First-principles data

Crystal & Symmetry & System & Method & Remark & Result & lab value \\
\hline
Pb₇HgSe₇Te & P3m1 & - & TM & doubtful: it includes the strain energy of another functional's geometry & formation energy from the elements -0.29 eV per atom & - \\
MnRu4Ge3 & I4/mmm & - & vdW-DF-C09 & - & density of states within about 0.4 eV of the Fermi energy 0.470 states/eV per atom; highest spin moment of any atom 3.074 Bohr magnetons & - \\
TaNbW₂ & Pmmm & - & SG4 & - & V/N 16.5 Å^3/atom & - \\
GaAlBP3 & Imm2 & - & EV93 & - & conduction-band effective mass 0.39 m_0 & - \\
Pb₂CuWO₆ & Fm-3m & - & r2SCAN meta-GGA & - & formation energy from the elements -1.57 eV per atom & - \\
Bi₂Te₃ (bismuth telluride) & R-3m & external pressure of 3 GPa & DFT (PBEsol) & - & calculated E_g 0.00 eV & Bi2Te3 (tellurobismuthite, R-3m) at ambient pressure: band gap = 0.15 eV \\
GdZnAsO & P4/nmm & - & DFT-LDA & - & net magnetic moment μ 1.75 μB per atom & - \\
MnPd₅ & Cmmm & - & DFT (PBEsol) & - & V/N 14.4 Å^3/atom & - \\